Simulation summary

Compound & Symmetry & System & Theory & Remark & Result \\
\hline
B2 CoGa & Pm-3m & Sn substituting for Ga, 1 in 16 & DFT (r2SCAN) & - & density of states N(E) averaged over approximately E$_F$ ± 0.4 eV 0.476 states/eV per atom; DOS spin polarization near E$_F$ 24.28 %; net spin magnetization integrated over the cell 6.961 Bohr magnetons; highest spin moment of any atom 0.721 Bohr magnetons \\
Cd1 Cu2 Ge1 S3 Se1(010) & Cm & d$_{slab}$ = 7.8 Å & hybrid DFT (HSE06) & - & mean NN distance 2.263 Å; slab thickness between the outermost nuclei 8.010 Å; shortest interatomic distance d$_{min}$ 2.146 Å \\
Cs1 F4 Mg1 Tl1 & I4mm & - & DFT (PBEsol) & - & directionally averaged hole effective mass (harmonic mean) 1.200 m_e \\
orthorhombic Pt$_3$Si & - & Sb incorporated on the Si sublattice, 1 of 8 replaced & N12 & doubtful: it includes the strain energy of another functional's geometry & substitutional energy 1.98 eV \\
Sb5 Sc1 Y4 & - & (100) slab, approx. thickness: 14 Å, orientation: {310} (parent cubic basis), substitution: Dy for outermost Y & DFT (PBEsol) & - & mean NN distance 2.952 Å; thickness excluding van der Waals radii 13.74 Å; nearest-neighbor distance between a substituted site and the rest of the film 2.973 Å \\
Al3 Cu1 Mo1 Nb1 & P6$_3$mc & - & DFT (r2SCAN) & - & density of states N(E) averaged over approximately E$_F$ ± 0.4 eV 0.339 states/eV per atom; energy relative to the composition-weighted average of Nb$_2$CuAl$_3$ and Mo$_2$CuAl$_3$ in their P63/mmc forms -18.14 meV atom⁻¹ \\
InGa7P7As & Cm & neutral P-on-Ga antisite (site 3 of 4), 32-atom cell & r2SCAN+D4 & - & computed maximum gap around the Fermi energy 0.842 eV; computed HOMO-LUMO energy gap ΔE$_{HL}$ 0.406 eV \\
As2 Be3 Cd12 Se13 & P1 & near configuration & r2SCAN+D4 & - & pair interaction energy E$_{int}$ (negative values indicate attraction) -1.092 eV \\